## gas-phase protolysis WH2Cp2 + CH3SH → WH2(CH3S)Cp + CpH
r²SCAN-D4//ωB97X-D3(BJ) results
remark: the same calculation in ωB97M-V missed its lab check on transition metals' reaction enthalpies
enthalpy change of the reaction at 298 K: 145.8 kJ mol⁻¹

## the gas-phase protolysis CoCl2 + CH3CH(CH3)OH → Co(CH3CH(CH3)O)Cl + HCl
r²SCAN-D4//ωB97X-D3(BJ) results
remark: the same calculation in ωB97M-V missed its lab check on transition metals' reaction enthalpies
enthalpy change of the reaction at 298 K: 43.6 kJ mol⁻¹